Compound, Space group, Case, Method, Remark, D(E) averaged from about 0.2 eV below to about 0.2 eV above E_F [states/eV per atom]
AlTi₂, Cmcm, -, r²SCAN, -, 0.816
Sc₃C₂, P-3m1, -, optB88-vdW, -, 0.408
Sc4IrCo3, P4/mmm, -, LDA, "doubtful: the average over energy may be far from the value at the Fermi level itself, and can even change the other way", 0.441
HfW2CrN2, P4mm, on the lattice of TiW2CrN2, r²SCAN+rVV10, -, 0.300